Simulation summary

DFT-LDA gives an isolated sheet of ZrV2SnSe8 (C2) (2-layer) a net moment of 0.1 μB/atom.

hybrid DFT (HSE06) predicts that a Sc4CoNi3(1 1 0) slab (P4/mmm) (film 8.8 angstroms in thickness) has a net moment of 0.1 μB/atom.

optB88-vdW gives an inverse Heusler Fe2CoAl(1 1 0) slab (film 6.0 angstroms in thickness) a net moment of 1.4 μB/atom.

vdW-DF2 gives BaVSn2F8 (P-1) a net moment of 0.2 μB/atom.

BLYP predicts that a Zr2Ti2CrN5(1 1 0) slab (I4/mmm) (film 8.7 angstroms in thickness) has a net moment of 0.3 μB/atom.

r2SCAN+rVV10 predicts that a Co4Ni5(0 0 1) slab (I4/mmm) (film 3.5 angstroms in thickness) has a net moment of 1.4 μB/atom.

hybrid DFT (HSE06) predicts that Pu2Ni2Sn (P4/mbm) (remark: not the ground state) has a net moment of 2.1 μB/atom.

DFT (PBEsol) predicts that a Mn5Co2(1 0 0) slab (C2/c) (film 10.7 angstroms in thickness) (remark: doubtful) has a net moment of 0.2 μB/atom.

hybrid DFT (HSE06) gives CoPtNi2Al4 (P4mm) a net moment of 0.2 μB/atom.

hybrid DFT (HSE06) gives a MnTiF6(0 0 1) slab (Fm-3m) (film 15.8 angstroms in thickness) a net moment of 0.6 μB/atom.

hybrid DFT (HSE06) gives CoRu3Ni3 (Imm2) (remark: doubtful: the cell isn't fully relaxed) a net moment of 1.0 μB/atom.

DFT (PBEsol) predicts that UIrSn (P-62m) has a net moment of 0.7 μB/atom.